* GaZn4Pt2Si [P-6m2, no. 187]: hybrid DFT (HSE06) D(E) averaged from about 0.4 eV below to about 0.4 eV above EF 0.129 states/eV per atom
* NiBa2O3F [P4/nmm, no. 129]: DFT (PBEsol) D(E) averaged from about 0.4 eV below to about 0.4 eV above EF 0.436 states/eV per atom, near-EF spin polarization 9.92 %, GH 43.19 GPa, aggregate Young's modulus Y (VRH) 112.9 GPa, C11 164.6 GPa, C12 86.44 GPa
* VSe [Pnma, no. 62]: DFT (LDA) D(E) averaged from about 0.4 eV below to about 0.4 eV above EF 0.871 states/eV per atom
* MoNbSiC3 [P3m1, no. 156], P3m1 chemical order, 36% hetero-pairs: DFT (r2SCAN) (remark: doubtful: a label or description may not fit the structure that was computed) D(E) averaged from about 0.4 eV below to about 0.4 eV above EF 0.460 states/eV per atom, total energy with respect to the P3m1 configuration with 14% unlike-atom pairs 5.839 meV atom⁻¹
* Sr3Ca3Zn2 [Pmm2]: DFT (r2SCAN) D(E) averaged from about 0.4 eV below to about 0.4 eV above EF 0.915 states/eV per atom, relative energy vs. Pmma ordering -3.113 meV atom⁻¹
* TiNbW2Al12 [Pmmm]: HSE03 D(E) averaged from about 0.4 eV below to about 0.4 eV above EF 0.272 states/eV per atom
* MnNi [P4/mmm, no. 123]: MVS D(E) averaged from about 0.4 eV below to about 0.4 eV above EF 0.791 states/eV per atom, largest single-site spin moment (m_max) 3.441 μ_B
* GaB5N3As3 [Cm], on the lattice of GaB5N3P3: DFT (r2SCAN) D(E) averaged from about 0.4 eV below to about 0.4 eV above EF 0.154 states/eV per atom